Computed values

compound & system & functional & remark & mean initial-state O 1s binding-energy shift (relative to the same atoms without the defect) [eV] \\
\hline
amorphous InGaZnO$_{4}$ (a-InGaZnO$_{4}$) & 11 non-hydroxyl O atoms (those within 4 Å of the defect) at interstitial H (charge +1; as a hydroxyl; nearest metals Ga at 2.6 Å, In at 2.6 Å, Zn at 2.6 Å, Zn at 2.9 Å and Ga at 3.2 Å) & r²SCAN & not checked against measurements; a learned potential made the glass; includes a lasting rearrangement of the glass; without the cell's charged background, about 0.2 eV higher per unit of positive charge & -0.31 \\